{"compound": "hexagonal Lu2O2Se (11-20) surface", "space_group": "No. 194", "system": "7.4 Å film", "method": "SCAN+rVV10", "calculated minimum direct band gap [eV]": 2.484}
{"compound": "cubic Rb2PoBr6 (111) surface", "space_group": "No. 225", "system": "6.2 Å film", "method": "DFT-r2SCAN", "calculated minimum direct band gap [eV]": 3.230}
{"compound": "monoclinic K2HOBr (100) surface", "space_group": "No. 11", "system": "6.3 Å film", "method": "PBE0@PBE", "calculated minimum direct band gap [eV]": 5.544}
{"compound": "perovskite BiInO3 (100) surface", "space_group": "No. 33", "system": "11.9 Å film", "method": "DFT-PBEsol", "calculated minimum direct band gap [eV]": 2.308}
{"compound": "orthorhombic rubidium palladium oxide Rb2PdO2 (010) surface", "space_group": "No. 36", "system": "11.2 Å film", "method": "DFT-HSE06", "calculated minimum direct band gap [eV]": 1.376}
{"compound": "orthorhombic magnesium cadmium sulfide MgCdS2 (010) surface", "space_group": "No. 26", "system": "14.1 Å film", "method": "DFT-HSE06", "calculated minimum direct band gap [eV]": 3.292}
{"compound": "orthorhombic IrPTe (010) surface", "space_group": "No. 29", "system": "18.2 Å film", "method": "DFT-PBEsol", "calculated minimum direct band gap [eV]": 0.756}
{"compound": "orthorhombic barium silver hafnium selenide BaAg2HfSe4 (001) surface", "space_group": "No. 23", "system": "8.5 Å film", "method": "rMS-RPBEl", "calculated minimum direct band gap [eV]": 1.792}